DFT results

r2SCAN run on Al3 Zr4 [P6/mmm, #191], off-center substitutional Cl at the Zr site, Zr 2d site (remark: not checked against measurements) finished: formation energy relative to the most stable Cl site in the extreme Zr-rich limit, where a native defect has zero formation energy = 2.54 eV, formation energy relative to the most stable Cl site in the extreme Al-rich limit, where a native defect has zero formation energy = 0.60 eV, formation energy relative to the most stable Cl site, at the midpoint of the chemical potential range = 0.98 eV
r2SCAN run on Al1 Ru1 [Pm-3m, #221], interstitial Cl (Cl_i) (remark: not checked against measurements; may not be converged with the cell's size) finished: formation energy relative to the most stable Cl site in the extreme Ru-rich limit, where a native defect has zero formation energy = 1.77 eV, formation energy relative to the most stable Cl site in the extreme Al-rich limit, where a native defect has zero formation energy = 2.42 eV, formation energy relative to the most stable Cl site, at the midpoint of the chemical potential range = 1.94 eV
RPBE run on Al2 La1 [Fd-3m, #227], Cl dopant on a La site (Cl_La) (remark: not checked against measurements) finished: formation energy relative to the most stable Cl site in the extreme Al-rich limit, where a native defect has zero formation energy = 0.00 eV, formation energy relative to the most stable Cl site in the extreme La-rich limit, where a native defect has zero formation energy = 1.33 eV, formation energy relative to the most stable Cl site, at the midpoint of the chemical potential range = 0.00 eV
r2SCAN run on AlCu3 [Pmmn, no. 59], Cl incorporated on the Al sublattice, with the a axis shorter than b (remark: not checked against measurements) finished: formation energy relative to the most stable Cl site in the extreme Cu-rich limit, where a native defect has zero formation energy = 0.00 eV, formation energy relative to the most stable Cl site in the extreme Al-rich limit, where a native defect has zero formation energy = 0.17 eV, formation energy relative to the most stable Cl site, at the midpoint of the chemical potential range = 0.00 eV
PBEsol run on Hf2 Si1 [I4/mcm, #140], interstitial Cl (Cl_i) (remark: not checked against measurements) finished: formation energy relative to the most stable Cl site in the extreme Hf-rich limit, where a native defect has zero formation energy = 4.09 eV, formation energy relative to the most stable Cl site in the extreme Si-rich limit, where a native defect has zero formation energy = 0.87 eV, formation energy relative to the most stable Cl site, at the midpoint of the chemical potential range = 2.06 eV
r2SCAN run on Al3Li [Pm-3m], off-center Cl on Li's site (remark: not checked against measurements) finished: formation energy relative to the most stable Cl site in the extreme Al-rich limit, where a native defect has zero formation energy = 0.96 eV, formation energy relative to the most stable Cl site in the extreme Li-rich limit, where a native defect has zero formation energy = 1.45 eV, formation energy relative to the most stable Cl site, at the midpoint of the chemical potential range = 1.21 eV
PBEsol run on RhAl [Pm-3m], Cl on Rh's site (remark: not checked against measurements) finished: formation energy relative to the most stable Cl site in the extreme Rh-rich limit, where a native defect has zero formation energy = 1.98 eV, formation energy relative to the most stable Cl site in the extreme Al-rich limit, where a native defect has zero formation energy = 0.00 eV, formation energy relative to the most stable Cl site, at the midpoint of the chemical potential range = 0.14 eV
PBEsol run on Ta [Im-3m, #229], off-center substitutional Cl at the Ta site (remark: not checked against measurements) finished: ΔEf relative to the most stable Cl site = 0.02 eV
r2SCAN run on Al3 Ni1 [Pnma, #62], interstitial Cl (Cl_i) (remark: not checked against measurements; a host atom left its site as it relaxed) finished: formation energy relative to the most stable Cl site in the extreme Al-rich limit, where a native defect has zero formation energy = 1.46 eV, formation energy relative to the most stable Cl site in the extreme Ni-rich limit, where a native defect has zero formation energy = 1.44 eV, formation energy relative to the most stable Cl site, at the midpoint of the chemical potential range = 1.11 eV
PBEsol run on Al1 Pt1 [P213, #198], interstitial Cl (Cl_i) (remark: not checked against measurements; a host atom left its site as it relaxed; may not be converged with the cell's size) finished: formation energy relative to the most stable Cl site in the extreme Pt-rich limit, where a native defect has zero formation energy = 3.12 eV, formation energy relative to the most stable Cl site in the extreme Al-rich limit, where a native defect has zero formation energy = 4.00 eV, formation energy relative to the most stable Cl site, at the midpoint of the chemical potential range = 3.04 eV
RPBE run on Al1 Sc1 [Pm-3m, #221], Cl dopant on a Sc site (Cl_Sc) (remark: not checked against measurements; may depend on the cell's size) finished: formation energy relative to the most stable Cl site in the extreme Sc-rich limit, where a native defect has zero formation energy = 1.55 eV, formation energy relative to the most stable Cl site in the extreme Al-rich limit, where a native defect has zero formation energy = 0.00 eV, formation energy relative to the most stable Cl site, at the midpoint of the chemical potential range = 0.70 eV
RPBE run on Al1 Cu1 [C2/m, #12], off-center substitutional Cl at the Al site, Al sublattice 4i, first neighbor Cu, first-neighbor distance 2.43 Å, cell choice β = 125° (remark: not checked against measurements) finished: formation energy relative to the most stable Cl site in the extreme Cu-rich limit, where a native defect has zero formation energy = 0.00 eV, formation energy relative to the most stable Cl site in the extreme Al-rich limit, where a native defect has zero formation energy = 0.65 eV, formation energy relative to the most stable Cl site, at the midpoint of the chemical potential range = 0.26 eV
r2SCAN run on Co1 Si1 [P213, #198], interstitial Cl (Cl_i) (remark: not checked against measurements; a host atom left its site as it relaxed; may not be converged with the cell's size) finished: formation energy relative to the most stable Cl site in the extreme Co-rich limit, where a native defect has zero formation energy = 5.39 eV, formation energy relative to the most stable Cl site in the extreme Si-rich limit, where a native defect has zero formation energy = 3.71 eV, formation energy relative to the most stable Cl site, at the midpoint of the chemical potential range = 4.55 eV
r2SCAN run on MoSi2 [I4/mmm], off-center Cl on Mo's site (remark: not checked against measurements) finished: formation energy relative to the most stable Cl site in the extreme Mo-rich limit, where a native defect has zero formation energy = 6.27 eV, formation energy relative to the most stable Cl site in the extreme Si-rich limit, where a native defect has zero formation energy = 0.00 eV, formation energy relative to the most stable Cl site, at the midpoint of the chemical potential range = 1.85 eV
PBEsol run on Al4 Ca1 [I4/mmm, #139], off-center substitutional Cl at the Al site, Al 4d site (remark: not checked against measurements) finished: formation energy relative to the most stable Cl site in the extreme Al-rich limit, where a native defect has zero formation energy = 0.87 eV, formation energy relative to the most stable Cl site in the extreme Ca-rich limit, where a native defect has zero formation energy = 0.13 eV, formation energy relative to the most stable Cl site, at the midpoint of the chemical potential range = 0.13 eV
PBEsol run on Al2Ti [Cmmm], off-center Cl on Ti's site, with the a axis shorter than b (remark: not checked against measurements) finished: formation energy relative to the most stable Cl site in the extreme Al-rich limit, where a native defect has zero formation energy = 0.00 eV, formation energy relative to the most stable Cl site in the extreme Ti-rich limit, where a native defect has zero formation energy = 0.53 eV, formation energy relative to the most stable Cl site, at the midpoint of the chemical potential range = 0.00 eV
r2SCAN run on Al3 Nb1 [I4/mmm, #139], off-center substitutional Cl at the Nb site, D0_22 structure (remark: not checked against measurements) finished: formation energy relative to the most stable Cl site in the extreme Al-rich limit, where a native defect has zero formation energy = 0.00 eV, formation energy relative to the most stable Cl site in the extreme Nb-rich limit, where a native defect has zero formation energy = 1.33 eV, formation energy relative to the most stable Cl site, at the midpoint of the chemical potential range = 0.00 eV
PBEsol run on Rh1 Si1 [Pnma, #62], off-center substitutional Cl at the Rh site (remark: not checked against measurements; may depend on the cell's size) finished: formation energy relative to the most stable Cl site in the extreme Rh-rich limit, where a native defect has zero formation energy = 4.31 eV, formation energy relative to the most stable Cl site in the extreme Si-rich limit, where a native defect has zero formation energy = 0.00 eV, formation energy relative to the most stable Cl site, at the midpoint of the chemical potential range = 1.30 eV
r2SCAN run on Si2 W1 [I4/mmm, #139], Cl dopant on a Si site (Cl_Si) (remark: not checked against measurements) finished: formation energy relative to the most stable Cl site in the extreme W-rich limit, where a native defect has zero formation energy = 0.00 eV, formation energy relative to the most stable Cl site in the extreme Si-rich limit, where a native defect has zero formation energy = 2.47 eV, formation energy relative to the most stable Cl site, at the midpoint of the chemical potential range = 0.00 eV
PBEsol run on Si1 Zr2 [I4/mcm, #140], interstitial Cl (Cl_i) (remark: not checked against measurements) finished: formation energy relative to the most stable Cl site in the extreme Zr-rich limit, where a native defect has zero formation energy = 3.81 eV, formation energy relative to the most stable Cl site in the extreme Si-rich limit, where a native defect has zero formation energy = 0.61 eV, formation energy relative to the most stable Cl site, at the midpoint of the chemical potential range = 1.97 eV
RPBE run on Ru [P63/mmc], interstitial Cl (remark: not checked against measurements) finished: ΔEf relative to the most stable Cl site = 2.85 eV
PBEsol run on Al3Zr [Pm-3m], off-center Cl on Al's site (remark: not checked against measurements) finished: formation energy relative to the most stable Cl site in the extreme Al-rich limit, where a native defect has zero formation energy = 1.59 eV, formation energy relative to the most stable Cl site in the extreme Zr-rich limit, where a native defect has zero formation energy = 0.00 eV, formation energy relative to the most stable Cl site, at the midpoint of the chemical potential range = 0.69 eV
PBEsol run on LuSi [Cmcm], interstitial Cl (remark: not checked against measurements) finished: formation energy relative to the most stable Cl site in the extreme Lu-rich limit, where a native defect has zero formation energy = 3.14 eV, formation energy relative to the most stable Cl site in the extreme Si-rich limit, where a native defect has zero formation energy = 0.51 eV, formation energy relative to the most stable Cl site, at the midpoint of the chemical potential range = 1.37 eV
RPBE run on Al2 Y1 [Fd-3m, #227], off-center substitutional Cl at the Al site (remark: not checked against measurements) finished: formation energy relative to the most stable Cl site in the extreme Al-rich limit, where a native defect has zero formation energy = 1.94 eV, formation energy relative to the most stable Cl site in the extreme Y-rich limit, where a native defect has zero formation energy = 0.00 eV, formation energy relative to the most stable Cl site, at the midpoint of the chemical potential range = 0.20 eV